formula	system	method	remark	result
interstitial C near the interfaces of SiO₂ on 4H-SiC(0001) and (000-1)	6.8 Å into 4H-SiC from interface 1 (Si-face (0001), SiO₂/4H-SiC), 1 C + 2 Si bonds at q = +2, 1 C + 3 Si bonds at q = -2	TASK	one site in one model; a lower state of another sort isn't counted; the same calculation in HSE06 missed its lab check	disproportionation energy U_eff for 2 D^q → D^(q+1) + D^(q−1), q = +1 0.58 eV
near-interface Si vacancy at SiO₂ on Si(001) (model 3)	3.3 Å into the Si from interface 2, Si coordination 4	r²SCAN	one site in one model; a nearby site is lower; a lower state of another sort isn't counted; the defect moves or rebonds away from this site; includes a wider rearrangement of the stack; the same calculation in HSE06 missed its lab check	disproportionation energy U_eff for 2 D^q → D^(q+1) + D^(q−1), q = -1 -0.47 eV
O vacancy near the interface of m-HfO₂(001) on a-SiO₂	m-HfO₂, 1.7 Å from interface 2, 3×Hf coordination	TASK	one site in one model; the same calculation in HSE06 missed its lab check	disproportionation energy U_eff for 2 D^q → D^(q+1) + D^(q−1), q = 0 1.38 eV; disproportionation energy U_eff for 2 D^q → D^(q+1) + D^(q−1), q = -1 0.05 eV
interstitial oxygen in amorphous indium gallium zinc oxide (In:Ga:Zn = 3:2:1)	at a site where it rests at charge 0 as a peroxide ion, with O bonded to In at 2.14 Å, In at 2.14 Å, and O bonded to Zn at 1.96 Å, In at 2.24 Å, Zn at 2.30 Å	HSE06 (relaxed in HSE06)	a learned potential made the glass; not checked against measurements, and a related check on crystals missed; one site in one model	effective electron correlation energy (U) -0.14 eV
amorphous In-Ga-O (In:Ga = 1:1) containing one interstitial O₂ molecule	averaged over sites bordering voids	r²SCAN	a learned potential made the glass; not checked against measurements, and a related check on crystals missed	effective electron correlation energy (U) 0.15 eV
V_O near the a-Al₂O₃/a-InGa₃Zn₂O₈ interface	distance to interface 2 = 0.4 Å, in a-Al₂O₃, nearest neighbors 2 × Al, 1 × Ga, 1 × In	r²SCAN	one site in one model; a nearby site is lower; a lower state of another sort isn't counted; includes a wider rearrangement of the stack; not converged with the cell's size; a lower structure may be missing; the same calculation in HSE06 missed its lab check	disproportionation energy U_eff for 2 D^q → D^(q+1) + D^(q−1), q = +1 -1.43 eV
N_O in a-In₂O₃	O site originally coordinated by four In atoms at 2.10, 2.18, 2.21 and 2.22 Å	HSE06 (relaxed in HSE06)	a learned potential made the glass; not checked against measurements, and a related check on crystals missed; one site in one model	effective electron correlation energy (U) -0.56 eV
N on O's site in amorphous In-Ga-Zn oxide (In:Ga:Zn = 5:1:6)	at an O site originally bonded to Zn at 1.97 Å, In at 2.05 Å, In at 2.12 Å, Zn at 2.33 Å	HSE06 (relaxed in HSE06)	a learned potential made the glass; not checked against measurements, and a related check on crystals missed; one site in one model	effective electron correlation energy (U) -0.10 eV
peroxide-type STH defect (q = +2) in a-InGaZnO (In/Ga/Zn = 3/1/1)	on atoms within a few Å of an O site at the top of the valence band, originally bonded to Zn at 1.98 Å, Ga at 2.01 Å, In at 2.14 Å, In at 2.27 Å	r²SCAN	a learned potential made the glass; not checked against measurements, and a related check on crystals missed; a single hole may be bound too weakly; one site in one model; the holes would rather be in the valence band	effective electron correlation energy (U) -0.08 eV
nitrogen-on-oxygen substitutional defect in amorphous indium-gallium-zinc oxide (In:Ga:Zn molar ratio of 2:3:1)	in place of an O atom that had two Ga neighbors at 1.84 and 1.85 Å and one In neighbor at 2.16 Å	DD-PBE0	a learned potential made the glass; not checked against measurements, and a related check on crystals missed; a single hole may be bound too weakly; one site in one model	effective electron correlation energy (U) 1.00 eV
self-trapped holes (a peroxide at charge +2) in amorphous InGaZnO4 (cooled at 3 K/ps)	on atoms within a few Å of an O site at the top of the valence band, originally bonded to Zn at 1.89 Å, Zn at 1.94 Å, Zn at 1.99 Å, Zn at 2.10 Å	r²SCAN	a learned potential made the glass; not checked against measurements, and a related check on crystals missed; a single hole may be bound too weakly; one site in one model; a lower form of another sort isn't counted; the holes would rather be in the valence band	effective electron correlation energy (U) -1.20 eV
near-interfacial oxygen vacancy in the Si₄O₅N₂/Si(001) system	distance to interface 2 = 1.3 Å, in a-Si₄O₅N₂, Si coordination number 2	HSE06	one site in one model; this method missed its lab check	disproportionation energy U_eff for 2 D^q → D^(q+1) + D^(q−1), q = +1 -1.63 eV
an N vacancy near the interface of Al2O3 on GaN(0001)	0.9 Å into the GaN from interface 2, the N face, (000-1), of GaN against Al2O3, at a site bonded to 1 Al + 3 Ga	HISS	one site in one model; not converged with the cell's size; the same calculation in HSE06 missed its lab check	disproportionation energy U_eff for 2 D^q → D^(q+1) + D^(q−1), q = +2 -0.04 eV
oxygen interstitial defect in a-In-Ga-O, In/Ga = 2/1	site with a peroxo group for q = 0, binding Ga (1.88 Å) and In (2.39 Å) through one O, Ga (1.90 Å) and In (2.23 Å) through the other	DD-PBE0	a learned potential made the glass; not checked against measurements, and a related check on crystals missed; a single hole may be bound too weakly; one site in one model; a lower form of another sort isn't counted	effective electron correlation energy (U) -1.23 eV
interstitial oxygen in amorphous indium gallium zinc oxide (In:Ga:Zn = 1:2:1)	at a site where it rests at charge 0 as a peroxide ion, with O bonded to In at 2.11 Å, Zn at 2.11 Å, and O bonded to Ga at 1.85 Å, In at 2.32 Å	DD-PBE0	a learned potential made the glass; not checked against measurements, and a related check on crystals missed; a single hole may be bound too weakly; one site in one model	effective electron correlation energy (U) -0.63 eV
V_O near the a-Al₂O₃/a-SiO₂ interface	at a depth of 0.6 Å in amorphous Al₂O₃ from interface 1, with 1 Al and 1 Si nearest neighbors	HSE06	one site in one model; a lower structure may be missing; this method missed its lab check	disproportionation energy U_eff for 2 D^q → D^(q+1) + D^(q−1), q = +1 -1.25 eV
peroxo defect of charge +2 arising from hole self-trapping in noncrystalline In-Ga oxide (In:Ga molar ratio 3:1)	on atoms up to a few Å from a valence-band-edge O atom initially bound to In (2.01 Å), In (2.09 Å) and In (2.11 Å)	r²SCAN	a learned potential made the glass; not checked against measurements, and a related check on crystals missed; a single hole may be bound too weakly; one site in one model	effective electron correlation energy (U) -0.20 eV
Si dangling bond backed by two Si and one Ge near the interface of the HfO₂/SiO₂ stack on Si₀.₅Ge₀.₅(001) strained to Si	interface 1 (upper (001) face of Si₀.₅Ge₀.₅ under SiO₂), 0.6 Å into Si₀.₅Ge₀.₅	TASK	one site in one model; the same calculation in HSE06 failed its lab check on Si and SiC	disproportionation energy U_eff for 2 D^q → D^(q+1) + D^(q−1), q = 0 0.62 eV
near-interfacial oxygen vacancy in the Al₂O₃/Si(001) system	3.8 Å from the lower Si(001) interface (interface 2) into the amorphous Al₂O₃, bonded to 3 Al atoms	HSE06	one site in one model; includes a wider rearrangement of the stack; not converged with the cell's size; an unsure charge correction; a lower structure may be missing; this method missed its lab check	disproportionation energy U_eff for 2 D^q → D^(q+1) + D^(q−1), q = +1 -0.92 eV
N on O's site in amorphous In-Ga-Zn oxide (In:Ga:Zn = 2:1:2)	mean over sites	r²SCAN	a learned potential made the glass; not checked against measurements, and a related check on crystals missed; a single hole may be bound too weakly	effective electron correlation energy (U) 0.15 eV
interstitial O near the interface of amorphous Al2O3 on amorphous InGaZn4O7	0.3 Å into the amorphous Al2O3 from interface 2, bonded to 1 Al + 1 O at charge 0, bonded to 2 Al + 1 Ga at charge -2	TASK	one site in one model; not converged with the cell's size; the same calculation in HSE06 missed its lab check	disproportionation energy U_eff for 2 D^q → D^(q+1) + D^(q−1), q = -1 -0.22 eV
oxygen interstitial defect in a-In-Zn-O, In/Zn = 2/1	local structure when q = 0: peroxide unit, one O bound to Zn/In/In at 2.08/2.18/2.44 Å, the other to In/In at 2.26/2.27 Å	DD-PBE0	a learned potential made the glass; not checked against measurements, and a related check on crystals missed; a single hole may be bound too weakly; one site in one model; includes a lasting rearrangement of the glass	effective electron correlation energy (U) -0.97 eV
interstitial H near the interface of Si3N4 on Si(001)	0.2 Å into the Si from interface 2, bonded to 1 N at charge +1, bonded to 1 Si at charge -1	HISS	one site in one model; includes a wider rearrangement of the stack; its depth differs with its charge; the same calculation in HSE06 missed its lab check	disproportionation energy U_eff for 2 D^q → D^(q+1) + D^(q−1), q = 0 -3.50 eV
nitrogen-on-oxygen substitutional defect in amorphous indium-gallium-zinc oxide (In:Ga:Zn molar ratio of 1:1:2)	averaged over sites	HSE06 (relaxed in HSE06)	a learned potential made the glass; not checked against measurements, and a related check on crystals missed	effective electron correlation energy (U) 0.04 eV